1. SnPtSSe3 (Cm), two-dimensional crystal, 1L nanosheet: rev-vdW-DF2 theoretical smallest direct gap 1.309 eV